[RPBE at r2SCAN's lattice] bixbyite In2O3, substitutional N on the O site next to substitutional Ge on the In site (N_O–Ge_In), C1-symmetric defect with net charge 0: bond length N-Ge (at the defect) = 1.921 Å